Calculated properties

Crystal	Space group	Theory	Result
ScIn$_{2}$AlN$_{4}$	P2/m	PBEsol	hole effective mass (harmonic mean over directions) 0.449 m_0; G$_{VRH}$ 117.7 GPa; polycrystalline Young's modulus (Hill) 295.9 GPa; ν$_{VRH}$ 0.257; longitudinal acoustic velocity (polycrystalline average) 7.373 km s⁻¹
Ca$_{2}$AuSi	Fm-3m	r2SCAN	formation energy -0.59 eV atom⁻¹